| formula | system | functional | remark | Ga 2p chemical shift in binding energy, referenced to the average of all Ga sites in the defect-free film [eV] |
|---|---|---|---|---|
| amorphous InGaZnO4 | Ga atom (neighbours O at 1.95, 1.97, 2.05, 2.07 and 2.07 Å; H at 1.70 Å; nearest metal Ga at 3.02 Å; 1.7 Å from the defect) at interstitial H (charge -1; as H on metal; nearest metals Ga at 1.7 Å, Zn at 1.8 Å, Ga at 2.9 Å, Zn at 2.9 Å and Ga at 3.2 Å) | r2SCAN ΔSCF | not checked against measurements; a learned potential made the glass; usually not the lowest form at this charge; without the cell's charged background, about 0.2 eV higher per unit of positive charge | -0.34 |